Computed values

Crystal & Space group & Functional & Result \\
\hline
SrLaAg2Ga2 & #164 & r2SCAN meta-GGA & resistivity times mean free path, ρλ (along c) 15.13 10⁻¹⁶ Ω m² \\
LiCuSc2Se4 & I-42m & r2SCAN+D3(BJ)-ATM & lowest optical phonon at the zone centre (negative if imaginary) 58.16 cm⁻¹; mean electronic relative permittivity 6.280; long-wavelength refractive index (mean over directions) 2.506 \\